Simulation summary

An O atom (bonded to 1 In, 1 Ga and 1 Zn; 2.96 Å from the defect) at interstitial H (charge -1; as H on metal; nearest metals Zn at 1.7 Å, In at 1.9 Å, Ga at 3.1 Å, Ga at 3.4 Å and Zn at 3.4 Å) in amorphous InGaZnO₄ with a low mass density of 5.53 g cm⁻³ was studied in DFT-r2SCAN (remark: not checked against measurements; a learned potential made the glass; usually not the lowest form at this charge; without the cell's charged background, about 0.2 eV higher per unit of positive charge; with the core hole its sign may differ), where its ΔE_B(O 1s, initial state) with respect to the pristine-film O average equals -0.08 eV and its defect-induced initial-state shift in the O 1s binding energy of the same atom equals -0.14 eV.

Within DFT-r2SCAN, an O atom (bonded to 1 In and 3 Zn; 3.25 Å from the defect) at interstitial H (charge +1; as a hydroxyl; nearest metals Zn at 2.5 Å, Zn at 2.5 Å, In at 2.8 Å, In at 2.9 Å and In at 3.1 Å) in amorphous In-Zn mixed oxide with a molar In-to-Zn ratio of 1:1 (remark: not checked against measurements; a learned potential made the glass; without the cell's charged background, about 0.2 eV higher per unit of positive charge; with the core hole its sign may differ) is found to have a ΔE_B(O 1s, initial state) with respect to the pristine-film O average of 0.13 eV and a defect-induced initial-state shift in the O 1s binding energy of the same atom of 0.12 eV.

Within DFT-r2SCAN, an O atom (bonded to 1 In and 2 Ga; 3.01 Å from the defect) at interstitial H (charge +1; as a hydroxyl; nearest metals In at 2.7 Å, In at 2.7 Å, In at 2.7 Å, Ga at 3.0 Å and In at 3.3 Å) in amorphous In-Ga mixed oxide with a molar In-to-Ga ratio of 1:1 (remark: not checked against measurements; a learned potential made the glass; without the cell's charged background, about 0.2 eV higher per unit of positive charge; with the core hole its sign may differ) is found to have a ΔE_B(O 1s, initial state) with respect to the pristine-film O average of -0.63 eV and a defect-induced initial-state shift in the O 1s binding energy of the same atom of -0.70 eV.

Within DFT-r2SCAN, an O atom (bonded to 2 In, 1 Ga and 1 Zn; to 1 In, 1 Ga and 1 Zn without the defect; 3.49 Å from the defect) at interstitial H (charge +1; as a hydroxyl; nearest metals Ga at 2.4 Å, Ga at 2.7 Å, In at 2.8 Å, Ga at 3.1 Å and Ga at 3.4 Å) in non-crystalline In–Ga–Zn oxide with [In]:[Ga]:[Zn] = 3:2:1 (remark: not checked against measurements; a learned potential made the glass; without the cell's charged background, about 0.2 eV higher per unit of positive charge; with the core hole its sign may differ) is found to have a ΔE_B(O 1s, initial state) with respect to the pristine-film O average of -0.34 eV and a defect-induced initial-state shift in the O 1s binding energy of the same atom of 0.06 eV.

Within DFT-r2SCAN, an O atom (bonded to 5 In; 2.95 Å from the defect) at an O vacancy (charge 0; the missing O was bonded to 3 In; nearest metals In at 1.5 Å, In at 1.8 Å, In at 3.0 Å, In at 3.6 Å and In at 3.7 Å) in amorphous In2O3 (remark: not checked against measurements; a learned potential made the glass; with the core hole its sign may differ) is found to have a ΔE_B(O 1s, initial state) with respect to the pristine-film O average of 0.25 eV and a defect-induced initial-state shift in the O 1s binding energy of the same atom of -0.02 eV.

Within DFT-r2SCAN, an O atom (bonded to 3 In and 1 Zn; 3.97 Å from the defect) at interstitial H (charge -1; as a hydroxyl; nearest metals Zn at 2.2 Å, In at 2.4 Å, In at 2.6 Å, In at 2.7 Å and Ga at 3.0 Å) in non-crystalline In–Ga–Zn oxide with [In]:[Ga]:[Zn] = 3:1:2 (remark: not checked against measurements; a learned potential made the glass; metals trap two of the electrons, and in HSE06 such forms are almost never as stable as charge +1; without the cell's charged background, about 0.2 eV higher per unit of positive charge; with the core hole its sign may differ) is found to have a ΔE_B(O 1s, initial state) with respect to the pristine-film O average of 0.18 eV and a defect-induced initial-state shift in the O 1s binding energy of the same atom of -0.04 eV.

Within DFT-r2SCAN, an O atom (bonded to 2 In and 2 Zn; 2.74 Å from the defect) at an O vacancy (charge +2; the missing O was bonded to 2 Ga and 1 Zn; nearest metals Ga at 1.7 Å, Zn at 1.9 Å, Ga at 1.9 Å, Zn at 3.3 Å and In at 3.3 Å) in non-crystalline In–Ga–Zn oxide with [In]:[Ga]:[Zn] = 1:1:2 (remark: not checked against measurements; a learned potential made the glass; the structure isn't a minimum in HSE06; includes a lasting rearrangement of the glass; without the cell's charged background, about 0.2 eV higher per unit of positive charge; with the core hole its sign may differ) is found to have a ΔE_B(O 1s, initial state) with respect to the pristine-film O average of 0.16 eV and a defect-induced initial-state shift in the O 1s binding energy of the same atom of 0.34 eV.